First-principles data

Task: estimate the r2SCAN+rVV10 result for C$_4$H$_7$AsO$_2$S$_2$ (space group #43).
Answer: number of electrons in occupied 2p states per C atom 2.8, occupied C 2p band center relative to the valence band maximum -5.64 eV, number of electrons in occupied 1s states per H atom 0.6, occupied H 1s band center relative to the valence band maximum -5.85 eV, number of electrons in occupied 4s states per As atom 1.7 and occupied As 4s band center relative to the valence band maximum -9.18 eV

Q: What does r2SCAN+rVV10 give for AgAtTe (space group #12)?
A: The formation energy is -0.08 eV/atom.